[r²SCAN] SrInAlGe2 (P3m1), substitutional tin impurity at the aluminum site (SnAl), 1 of 9 replaced: substitution energy = 0.65 eV
[N12] rutile-type iridium(IV) oxide, substitutional tellurium impurity at the iridium site (TeIr), 1 of 16 replaced (remark: doubtful: it includes the strain energy of another functional's geometry): substitution energy = 0.39 eV